PBEsol+DMFT predicts that PbNiLuLi (F-43m) has a calculated band-gap energy of 0.31 eV.
DFT-LDA predicts that CrZn (P4/nmm) (spins up-down-up-down) has a magnetization M of 0.00 μB/atom.
DFT-LDA gives IrCo5 (P4/mmm) a D(E) averaged from about 0.2 eV below to about 0.2 eV above EF of 1.365 states/eV per atom, an electron spin polarization in an energy window around EF of -29.68 % and a maximum atom-resolved spin moment of 1.592 μ_B.
r2SCAN meta-GGA predicts that Al2Fe3Mn (Cmmm) (under 8 GPa pressure) has a D(E) averaged from about 0.2 eV below to about 0.2 eV above EF of 0.971 states/eV per atom, an electron spin polarization in an energy window around EF of -15.26 % and a maximum atom-resolved spin moment of 2.156 μ_B.
PBEsol+DMFT predicts that AlCo4Mn3 (Cmmm) has a maximum dynamically screened moment of a d shell in the paramagnetic state of 3.154 μ_B and a maximum instantaneous local moment of a d shell of 3.398 μ_B.
r2SCAN meta-GGA predicts that BiSnNiSb (Pm) has a D(E) averaged from about 0.2 eV below to about 0.2 eV above EF of 0.506 states/eV per atom.
r2SCAN meta-GGA predicts that Ta2YLaO8 (P2) has an optical transition energy (median) of 9.118 eV.
PET-MAD-S 1.6 (machine-learned potential) gives CaBa3Te2Se2 (Imm2) a Hill-averaged shear modulus GH of 22.09 GPa, a VRH Young's modulus of 55.23 GPa, an ω_max(Γ) of the simulation cell of 175.5 cm-1, an E − E(Cmmm ordering) of -25.55 meV/atom, a Voigt-Reuss-Hill Poisson ratio ν_VRH of 0.250 and a polycrystalline longitudinal elastic wave velocity vl of 3.708 km/s.
DFT (PBEsol) gives ZrAl2BaO6 (P21/c) (under 5 GPa pressure) a harmonic average of the effective mass of holes over crystal directions of 1.405 mₑ.
r2SCAN meta-GGA predicts that Al8Fe4Ti (I4/mmm) (under 5 GPa pressure) (remark: doubtful) has a magnetization M of 0.43 μB/atom.
EAM (force field) predicts that Pt5Ni (Cmmm) has a volume per atom of 14.3 Å^3/atom.
DFT (PBEsol) predicts that Cu2SrS2 (I4/mmm) has a density of 5.383 g/cm³, a mean nearest-neighbour (NN) spacing of 2.514 Å, an a of 3.741 Å, a unit-cell edge length c of 12.29 Å and a mean distance between the copper site and the 8 closest atoms of 2.506 Å.
r2SCAN meta-GGA predicts that Rh12V3Nb (Im-3m) has a density of 11.17 g/cm³, a mean nearest-neighbour (NN) spacing of 2.666 Å, an a of 7.606 Å and a mean distance between the niobium site and the 12 closest atoms of 2.716 Å.
r2SCAN+rVV10 gives MgCd3S2Se2 (R-3m) (remark: doubtful: it includes the strain energy of another functional's geometry) an E_f of -0.94 eV/atom.
DFT (PBEsol) gives TiRu3Al5 (Imm2) (at 5 GPa) a D(E) averaged from about 0.2 eV below to about 0.2 eV above EF of 0.427 states/eV per atom.
r2SCAN meta-GGA gives VNbTiRu3 (P4mm) a density of 9.408 g/cm³, a mean nearest-neighbour (NN) spacing of 2.605 Å, an a of 3.001 Å, a unit-cell edge length c of 9.701 Å and a mean distance between the titanium site and the 12 closest atoms of 2.748 Å.